formula, symmetry, functional, remark, most negative phonon frequency [1/cm], upper limit of the phonon spectrum [1/cm], highest LO phonon frequency at Γ [1/cm]
CsHSO4 (cesium bisulfate), P21/m, DFT-r2SCAN, has imaginary modes, -879, 1582, 1582